Computed values

Compound & Symmetry & Case & Method & Remark & Result \\
\hline
hawleyite (CdS) & - & native sulfur interstitial & r2SCAN with HSE06 band edges & - & number of unpaired electrons (q = +2) 0.00; number of unpaired electrons (q = +1) 1; number of unpaired electrons (q = 0) 0.00 \\
monoclinic SrGa$_{2}$O$_{4}$ (strontium gallium oxide) & No. 4 & nitrogen substituting for oxygen, Wyckoff position 2a (0.43, 0.17, 0.26) & r2SCAN with HSE06 band edges & - & number of unpaired electrons (q = +1) 2; number of unpaired electrons (q = 0) 1; number of unpaired electrons (q = -1) 0.00 \\
trigonal LaPdSbO$_{6}$ & No. 149 & vacancy on the lanthanum sublattice & r2SCAN with HSE06 band edges & further charges may be stable & number of unpaired electrons (q = +1) 4; number of unpaired electrons (q = 0) 3; number of unpaired electrons (q = -1) 2; number of unpaired electrons (q = -2) 1; number of unpaired electrons (q = -3) 0.00 \\
Hf2N2Se & P63/mmc & Cr on Hf's site & r2SCAN with HSE06 band edges & - & number of unpaired electrons (q = 0) 2; number of unpaired electrons (q = -1) 3; number of unpaired electrons (q = -2) 4 \\